Computed values

Within r²SCAN+rVV10, cubic Nb$_{4}$SiS$_{8}$ in F-43m, #216 is found to have a largest atomic magnetic moment of 0.22 μB, a magnetization of 0.00 T, an abs((N_↑ − N_↓)/(N_↑ + N_↓)) at E$_{F}$ of 0.00 % and a magnetic energy difference ΔE = E$_{other}$ − E$_{FM}$ (lowest-energy other order) of -9 meV per magnetic atom.
tetragonal MoO(PO$_{4}$) in P4/n, #85 was studied in r²SCAN+U (remark: the magnetic order is undecided), where its largest atomic magnetic moment equals 0.43 μB, its magnetization equals 0.14 T and its magnetic energy difference ΔE = E$_{other}$ − E$_{FM}$ (lowest-energy other order) equals 0.0 meV per magnetic atom.